DFT results

compound & symmetry & case & functional & remark & result \\
\hline
4H-CSi & - & Si-site Cr (CrSi), Wyckoff 2b site, 4-fold coordinated by C, mean neighbour distance 1.89 Å & r2SCAN & - & unpaired electrons (charge +2) 0.0; unpaired electrons (charge +1) 1; unpaired electrons (charge 0) 2; unpaired electrons (charge -1) 3; local moment on the Cr atom (charge +1, in its PAW sphere) 1.13 μB; local moment on the Cr atom (charge 0, in its PAW sphere) 1.89 μB \\
cristobalite-like GeSe2 & I-42d & Sb on Se's site & r2SCAN+rVV10 & - & unpaired electrons (charge +1) 0.0; unpaired electrons (charge 0) 1; unpaired electrons (charge -1) 0.0; local moment on the Sb atom (charge 0, in its PAW sphere) 0.32 μB \\
wurtzite ZnO & P63mc & interstitial P & r2SCAN & a lower state may be missing; the spin is unsure & unpaired electrons (charge +1) 0.0; unpaired electrons (charge 0) 1; local moment on the P atom (charge 0, in its PAW sphere) 0.30 μB \\
2H-S2W & - & Au interstitial (Au(i)) & r2SCAN+rVV10 & the spin is unsure; a lower state may be missing & unpaired electrons (charge +1) 0.0; unpaired electrons (charge 0) 1; unpaired electrons (charge -1) 0.0; local moment on the Au atom (charge 0, in its PAW sphere) 0.13 μB \\
ordered InAs0.25P0.75 & P-43m & W interstitial (W(i)), ordered alloy & r2SCAN+rVV10 & the spin is unsure; a lower state may be missing & unpaired electrons (charge +3) 3; unpaired electrons (charge 0) 0.0; local moment on the W atom (charge +3, in its PAW sphere) 1.86 μB \\
monoclinic HfO2 & P2_1/c & Ti interstitial (Ti(i)) & r2SCAN & the spin is unsure; a lower state may be missing & unpaired electrons (charge +4) 0.0; unpaired electrons (charge +3) 1; unpaired electrons (charge +1) 1; unpaired electrons (charge -1) 1; unpaired electrons (charge -2) 0.0; local moment on the Ti atom (charge +3, in its PAW sphere) 0.71 μB \\
Cu2O & Pn-3m & Ni on Cu's site & r2SCAN & - & unpaired electrons (charge 0) 1; unpaired electrons (charge -1) 0.0; local moment on the Ni atom (charge 0, in its PAW sphere) 0.64 μB \\
alpha-Al2O3 & - & W interstitial (W(i)) & r2SCAN & the spin is unsure; a lower state may be missing; the guest may have taken a host atom's site & unpaired electrons (charge +5) 1; unpaired electrons (charge +4) 2; unpaired electrons (charge +3) 3; local moment on the W atom (charge +5, in its PAW sphere) 0.84 μB; local moment on the W atom (charge +4, in its PAW sphere) 1.69 μB; local moment on the W atom (charge +3, in its PAW sphere) 2.51 μB \\
zinc-blende Ge0.5Si0.5 & - & W interstitial (W(i)) & r2SCAN & the spin is unsure; a lower state may be missing & unpaired electrons (charge +1) 1; unpaired electrons (charge 0) 0.0; local moment on the W atom (charge +1, in its PAW sphere) 0.38 μB \\
N5Ta3 & Cmcm & Ta-site Ge (GeTa), 8f site, 6-fold N coordination, ⟨d⟩ = 2.09 Å & r2SCAN & - & unpaired electrons (charge +3) 0.0; unpaired electrons (charge +2) 1; unpaired electrons (charge +1) 0.0; unpaired electrons (charge -1) 0.0 \\
tetragonal perovskite BaO3Ti & - & Ti-site Ga (GaTi) & r2SCAN & the perfect host is probably unstable at 0 K & unpaired electrons (charge +1) 0.0; unpaired electrons (charge 0) 1; unpaired electrons (charge -1) 0.0 \\
monoclinic As2Se3 & - & C interstitial (C(i)) & r2SCAN+rVV10 & the spin is unsure; a lower state may be missing & unpaired electrons (charge +2) 0.0; unpaired electrons (charge 0) 0.0; unpaired electrons (charge -1) 1; unpaired electrons (charge -2) 0.0; local moment on the C atom (charge -1, in its PAW sphere) 0.22 μB \\